Simulation summary

When germanium (Ge) in Fd-3m, No. 227 (fully relaxed (111)[11-2] shear deformation) is calculated with r²SCAN, the d(Ge–Ge) (most elongated Ge–Ge bond, shear strain γ = 17.5%) is 2.503 Å, the d(Ge–Ge) (most elongated Ge–Ge bond, shear strain γ = 21%) is 2.509 Å, the d(Ge–Ge) (most elongated Ge–Ge bond, shear strain γ = 24.5%) is 2.516 Å, the d(Ge–Ge) (most elongated Ge–Ge bond, shear strain γ = 28%) is 2.523 Å, the d(Ge–Ge) (most elongated Ge–Ge bond, shear strain γ = 31.5%) is 2.531 Å and the d(Ge–Ge) (most elongated Ge–Ge bond, shear strain γ = 35%) is 2.540 Å.

When a C atom (in C2H5; bonded to 3 H and C) of reacted ZnEt2 (split into C2H5Zn (on Co and Si) and C2H5 (on Si)) on clean CoSi2(111) surface with Si–Co–Si trilayer termination (θ = 0.91 nm⁻²) is calculated with r2SCAN on r2SCAN+rVV10 geometries (remark: other products may be lower), the Bader charge on C in the ground state is 0.02 e, the C Bader charge (core-hole state, incl. hole charge) is -1.13 e and the adsorbate's uptake of Bader electrons in response to core ionisation (overstates the charge transfer) is 0.43.

We ran PBE0-D3(BJ)//ωB97X-D3(BJ) on the ZnH + rearranged NiPr2⁺ + 2e⁻ channel in the electron ionization of gas-phase ZnH(NiPr2) (remark: not checked against measurements) and found that its reaction threshold energy from thermochemistry at 0 K is 8.10 eV.

When a Cl atom (in BCl2; bonded to B) of reacted BCl3 (split into BCl2 (on Ir) and Cl (on Ir)) on adsorbate-free Ir(111) (θ = 0.98 nm⁻²) is calculated with PBEsol ΔSCF on r2SCAN+rVV10 geometries (remark: not checked against measurements; other products may be lower), the Cl 2p3/2 binding energy plus the adsorbate-free surface's work function minus the 2p3/2 binding energy of Cl bonded to B in gaseous BCl3 is -2.05 eV.